{"compound": "individual Sr atom on a free-standing 1H-MoSe2 membrane with a single-atom Mo vacancy", "system": "adsorbed state, relaxed", "method": "r2SCAN+rVV10", "Bader effective charge of Sr, positive for electron loss [e]": 1.50, "m_Hirshfeld(Sr) [μ_B]": 0.01, "total magnetic moment [μ_B]": 2, "minimum Sr–Se distance [Å]": 2.82}
{"compound": "one Sr atom on unsupported monolayer h-BN with a hole formed by removing one N and its three neighbours, its 6 rim atoms each bonded to one H", "system": "adsorbed state, relaxed", "method": "r2SCAN+rVV10", "Bader effective charge of Sr, positive for electron loss [e]": 0.20, "m_Hirshfeld(Sr) [μ_B]": 0.00, "total magnetic moment [μ_B]": 0.0, "minimum Sr–N distance [Å]": 2.90}
{"compound": "HfZrO4", "space_group": "Pc", "system": "Sr on Hf's site next to Ta on Hf's site, polar orthorhombic phase, Hf and Zr in alternate (001) planes, charge -1, atom: Sr with 8 O at 2.26 to 3.08 Å, part of the defect", "method": "DFT (r2SCAN)", "net Bader charge on Sr in the ground state [e]": 1.59}